Simulation summary

At the DFT (r2SCAN) level, P segregant at the N-terminated Ir(111)/WC-type TaN(0001) coincidence interface (one solute atom per 1.02 nm², with TaN strained 2.7% and 2.7% to fit a 16:13 surface-cell match at 13.9° rotation) (remark: not checked against measurements; an idealized interface, with no sites tried inside the TaN; the fracture surfaces are metastable) shows an E_seg^FS, solute from a bulk substitutional site in Ir to the Ir fracture surface (negative = binding) of -3.56 eV.
According to ωB97M-V//ωB97X-D3(BJ), the product complex of the gas-phase silylation Al(CH3)3 + Si2Cl6 → Al(SiCl3)(CH3)2 + SiCl3CH3 (singlet) (remark: not checked against measurements) has a H_rel (298 K, separated reactants as zero) of -77.2 kJ/mol.
At the hybrid DFT (HSE06) level, the C–Si complex (C(O)–Si(Hf)) in o-hafnium dioxide in Pca2₁, orthorhombic (charge +1, spin 1/2, on the O site with 4 Hf at a mean 2.18 Å, about C1 symmetry, nucleus: O with 1 C at 1.43 Å and 3 Hf at 2.13 to 2.36 Å, 1.43 Å from the atom with the most spin) (remark: the electron may be partly the host's own) shows a principal component of A(¹⁷O) with the smallest absolute value of 5.11 MHz, an oxygen-17 hyperfine interaction tensor eigenvalue with the middle absolute value of 7.20 MHz, a principal component of A(¹⁷O) with the largest absolute value of -38.5 MHz and a core contribution to the ¹⁷O Fermi contact term of 11.1 MHz.
According to DFT (r2SCAN), an O atom (bonded to 2 In and 2 Ga; 2.71 Å from the defect) at an O vacancy holding one H (charge +1; as H on metal; the missing O was bonded to 3 In and 1 Ga; nearest metals Ga at 1.9 Å, In at 2.2 Å, In at 2.3 Å, In at 2.7 Å and Zn at 3.0 Å) in a-In–Ga–Zn–O with cation ratio In:Ga:Zn = 3:1:2 (remark: not checked against measurements; a learned potential made the glass; without the cell's charged background, about 0.2 eV higher per unit of positive charge; with the core hole its sign may differ) has an initial-state chemical shift of the O 1s binding energy from its mean in the defect-free film of 0.05 eV and a defect-induced initial-state shift in the O 1s binding energy of the same atom of -0.05 eV.
According to PBEsol ΔSCF on r2SCAN geometries, the Ga–Y complex (Ga(Zr)–Y(Zr)) in m-zirconium oxide (charge -2, atom: O with 1 Ga at 1.91 Å, 1 Zr at 2.08 Å and 1 Y at 2.22 Å, 1.9 Å from the defect) (remark: such values missed their lab check) has an O 1s XPS chemical shift vs. the equivalent site in the defect-free crystal of -0.72 eV and an O 1s core-level binding energy shift relative to the average over O sites in the perfect crystal of -0.94 eV.
At the DFT (PBEsol) level, Ba/Ta co-substituted Pca2₁ HfO₂ (Ba on 6.25% of cation sites, Ta on 12.5% of cation sites) (zero external stress, one Hf₂₆Ta₄Ba₂O₆₄ SQS supercell, one domain, index 1 for the long axis and 3 for the polar axis, pointing along P relative to fluorite) (remark: not checked against measurements) shows a piezoelectric charge constant d33 of -1.8 pm/V, a piezoelectric charge constant d31 of -4.7 pm/V, a piezoelectric charge constant d32 of -3.4 pm/V, a piezoelectric charge constant d15 of -4.2 pm/V, a piezoelectric charge constant d24 of 6.4 pm/V and a d33,f with in-plane substrate clamping, along c of -4.36 pm/V.
At the G0W0@ωB97X-D3(BJ)//ωB97X-D3(BJ) level, gaseous Hdmpd (name: 2,4-dimethyl-1,3-pentadiene) shows a binding energy of occupied level 7 counted down from the HOMO, degenerate levels counted once of 14.2 eV, a binding energy of occupied level 8 counted down from the HOMO, degenerate levels counted once of 14.5 eV, a binding energy of occupied level 9 counted down from the HOMO, degenerate levels counted once of 15.0 eV, a binding energy of occupied level 10 counted down from the HOMO, degenerate levels counted once of 15.7 eV, a binding energy of occupied level 11 counted down from the HOMO, degenerate levels counted once of 16.9 eV and a binding energy of occupied level 12 counted down from the HOMO, degenerate levels counted once of 18.6 eV.
According to LAK on r2SCAN geometries, an In atom (neighbours O at 2.09, 2.11, 2.12, 2.16, 2.19 and 2.29 Å; nearest metal Zn at 3.25 Å; 2.58 Å from the defect) at interstitial H (charge +1; as a hydroxyl; nearest metals In at 2.6 Å, In at 2.6 Å, In at 2.6 Å, Ga at 2.7 Å and In at 2.8 Å) in amorphous In-Ga-Zn oxide (In:Ga:Zn = 3:1:1) (remark: such values missed their lab check, which had only other elements; a learned potential made the glass; includes a lasting rearrangement of the glass) has a ¹¹⁵In quadrupolar coupling constant C_Q of -144 MHz and a quadrupolar asymmetry of 0.69.